First-principles data

| Compound | Symmetry | System | Method | Remark | Result |
|---|---|---|---|---|---|
| orthorhombic aluminum iridium vanadium oxide AlIr₂V₃O₁₂ | Imm2, #44 | temperature: 300, grain: 50 | r²SCAN+U | - | relative weight of four-phonon processes in the scattering of heat-conducting phonons at 300 K (r2SCAN+U Boltzmann transport) 2.0 %; thermal-conductivity-weighted median phonon mean free path Λ50 at 300 K (Boltzmann transport, r2SCAN with Hubbard U) 174.3 nm |
| orthorhombic CuGe₂P₃ | Imm2, #44 | - | HSE06 | - | net magnetization 0.00 μB/atom |
| rhombohedral LiNO₃ | R-3c, #167 | - | r²SCAN with the gap of HSE06, with independent particles | - | film k at 193 nm 0.46; refractive index n of the film at 193 nm 2.44 |
| trigonal magnesium niobium oxide Mg₃Nb₆O₁₁ | P-3m1, #164 | - | r2SCAN | - | net magnetization 0.00 μB/atom |
| rhombohedral AsGeTe₃ | R-3, #148 | temperature: 300 | Boltzmann equation in r²SCAN+rVV10 | relaxed again to a c axis 18% shorter than its try's | directionally averaged lattice thermal conductivity κL at 300 K from the r2SCAN phonon BTE 1.38 W/m·K; smallest principal value of the lattice thermal conductivity tensor at 300 K from the Boltzmann transport equation with r²SCAN 0.58 W/m·K; ratio of κL in the most conductive direction to that in the least conductive at 300 K (Boltzmann transport, r²SCAN) 3.10; mean phonon Γ/ω at 300 K (r2SCAN BTE) 5.59 %; relative coherence contribution to the lattice thermal conductivity at 300 K (BTE, r2SCAN) 12.04 % |
| CuCdBe2AlTe5 | P1 | - | r²SCAN+rVV10 | - | average volume per atom 26.4 Å3/atom |
| monoclinic erbium hafnium sulfide Er₂HfS₅ | C2/m, #12 | temperature: 300 | PBEsol | - | largest principal value of the PBEsol BTE lattice thermal conductivity tensor at 300 K 7.22 W/m·K; average κL at 300 K without isotope scattering (PBEsol, phonon BTE) 5.01 W/m·K; four-phonon scattering fraction for heat-carrying phonons at 300 K (BTE, PBEsol) 9.0 %; Λ50 (PBEsol phonon BTE, 300 K) 66.5 nm; lattice thermal conductivity along the a axis at 300 K from the Boltzmann transport equation with the PBEsol functional 2.17 W/m·K; κL along b at 300 K (BTE, PBEsol) 7.22 W/m·K |
| GeSi2As3 | C2/m | - | HSE06 with spin-orbit coupling where it matters, at 300 K | - | HSE06 density-of-states hole mass mdh 1.63 m_0 |